When Sn2TiS2Se4 (space group P-3m1) is calculated with CAM-B3LYP, the theoretical lowest direct band-gap energy E<sub>dir</sub> is 3.313 eV.